Q: What does r²SCAN give for Ba$_{4}$HfSn$_{3}$O$_{12}$ (No. 229)?
A: The hole mass in the heaviest direction is 2.01 mₑ, the holes' distance to the next band at their edge is 0.00 eV, the electrons' least distance to the next band, among the states near their edge is 2.30 eV, the holes' least distance to the next band, among the states near their edge is 0.00 eV, the distance from the electrons' edge to the other spin's is 0.00 eV and the distance from the holes' edge to the other spin's is 0.00 eV.

Q: What does r²SCAN+rVV10 give for PbSb$_{2}$O$_{4}$ (No. 12)?
A: The hole mass in the heaviest direction is 3.51 mₑ, the holes' distance to the next band at their edge is 0.22 eV, the electrons' least distance to the next band, among the states near their edge is 0.24 eV and the holes' least distance to the next band, among the states near their edge is 0.02 eV.

Task: estimate the r²SCAN result for CuGaI4 (Pban).
Answer: hole mass in the heaviest direction 2.18 mₑ, holes' distance to the next band at their edge 0.02 eV, electrons' least distance to the next band, among the states near their edge 0.48 eV, holes' least distance to the next band, among the states near their edge 0.00 eV, distance from the electrons' edge to the other spin's 0.00 eV and distance from the holes' edge to the other spin's 0.00 eV

Task: estimate the r²SCAN+rVV10 result for Cs$_{2}$AgRhCl$_{6}$ (No. 225).
Answer: hole mass in the heaviest direction 4.92 mₑ, holes' distance to the next band at their edge 0.00 eV, electrons' least distance to the next band, among the states near their edge 1.66 eV, holes' least distance to the next band, among the states near their edge 0.00 eV, greatest mass of either carrier in any direction 4.92 mₑ and greater of the two carriers' density-of-states masses 15.48 mₑ

Task: estimate the r²SCAN+rVV10 result for KCd$_{4}$SbP$_{2}$ (No. 166).
Answer: hole mass in the heaviest direction 10.5 mₑ, holes' distance to the next band at their edge 0.00 eV, electrons' least distance to the next band, among the states near their edge 0.35 eV, holes' least distance to the next band, among the states near their edge 0.00 eV, mean mass of the heavier carrier 0.45 mₑ and contrast between the electrons' and the holes' directions 3.1

Q: What does r²SCAN give for SiN (No. 61)?
A: The hole mass in the heaviest direction is 0.90 mₑ, the holes' distance to the next band at their edge is 1.01 eV, the electrons' least distance to the next band, among the states near their edge is 0.14 eV, the holes' least distance to the next band, among the states near their edge is 0.94 eV, the distance from the electrons' edge to the other spin's is 0.00 eV and the distance from the holes' edge to the other spin's is 0.00 eV.

Q: What does r²SCAN+rVV10 give for K$_{2}$PdPt$_{2}$Se$_{4}$ (No. 69)?
A: The hole mass in the heaviest direction is 1.45 mₑ, the holes' distance to the next band at their edge is 0.95 eV, the electrons' least distance to the next band, among the states near their edge is 0.68 eV, the holes' least distance to the next band, among the states near their edge is 0.73 eV and the mean mass of the heavier carrier is 0.67 mₑ.

Task: estimate the r²SCAN result for PbMoO$_{4}$ (No. 63).
Answer: hole mass in the heaviest direction 8.37 mₑ, holes' distance to the next band at their edge 0.70 eV, electrons' least distance to the next band, among the states near their edge 0.08 eV and holes' least distance to the next band, among the states near their edge 0.46 eV

Task: estimate the r²SCAN+rVV10 result for IrSBr (No. 59).
Answer: hole mass in the heaviest direction 1.30 mₑ, holes' distance to the next band at their edge 0.99 eV, electrons' least distance to the next band, among the states near their edge 0.00 eV, holes' least distance to the next band, among the states near their edge 0.78 eV and mean electron mass within the layers 0.14 mₑ

Q: What does r²SCAN+rVV10 give for TlZnS$_{2}$ (No. 164)?
A: The hole mass in the heaviest direction is 1.66 mₑ, the holes' distance to the next band at their edge is 0.33 eV, the electrons' least distance to the next band, among the states near their edge is 0.84 eV, the holes' least distance to the next band, among the states near their edge is 0.20 eV, the mean mass of the heavier carrier is 0.58 mₑ and the contrast between the electrons' and the holes' directions is 5.4.

Q: What does r²SCAN+rVV10 give for CsCaI$_{3}$ (No. 140)?
A: The hole mass in the heaviest direction is 2.76 mₑ, the holes' distance to the next band at their edge is 0.38 eV, the electrons' least distance to the next band, among the states near their edge is 0.00 eV, the holes' least distance to the next band, among the states near their edge is 0.00 eV, the distance from the electrons' edge to the other spin's is 0.00 eV and the distance from the holes' edge to the other spin's is 0.00 eV.

Q: What does r²SCAN+rVV10 give for BaAg$_{2}$Te$_{2}$ (No. 62)?
A: The hole mass in the heaviest direction is 1.86 mₑ, the holes' distance to the next band at their edge is 0.26 eV, the electrons' least distance to the next band, among the states near their edge is 0.00 eV, the holes' least distance to the next band, among the states near their edge is 0.15 eV, the distance from the electrons' edge to the other spin's is 0.00 eV and the distance from the holes' edge to the other spin's is 0.00 eV.

Task: estimate the a calculation of effective masses (r²SCAN on HSE06's structure, without spin-orbit coupling) result for MgTiN$_{2}$ (No. 59).
Answer: hole mass in the heaviest direction 2.00 mₑ, holes' distance to the next band at their edge 0.00 eV, electrons' least distance to the next band, among the states near their edge 0.36 eV and holes' least distance to the next band, among the states near their edge 0.00 eV

Task: estimate the r²SCAN+rVV10 result for Ba$_{2}$InSbSe$_{5}$ (No. 36).
Answer: hole mass in the heaviest direction 2.48 mₑ, holes' distance to the next band at their edge 0.58 eV, electrons' least distance to the next band, among the states near their edge 0.18 eV, holes' least distance to the next band, among the states near their edge 0.39 eV, distance from the electrons' edge to the other spin's 0.00 eV and distance from the holes' edge to the other spin's 0.00 eV

Q: What does r²SCAN+rVV10 give for CuAu$_{3}$S$_{2}$ (No. 166)?
A: The hole mass in the heaviest direction is 1.85 mₑ, the holes' distance to the next band at their edge is 0.08 eV, the electrons' least distance to the next band, among the states near their edge is 0.00 eV and the holes' least distance to the next band, among the states near their edge is 0.00 eV.

Q: What does r²SCAN+rVV10 give for NaNbS$_{3}$ (No. 33)?
A: The hole mass in the heaviest direction is 1.72 mₑ, the holes' distance to the next band at their edge is 0.02 eV, the electrons' least distance to the next band, among the states near their edge is 0.02 eV, the holes' least distance to the next band, among the states near their edge is 0.00 eV, the distance from the electrons' edge to the other spin's is 0.00 eV and the distance from the holes' edge to the other spin's is 0.00 eV.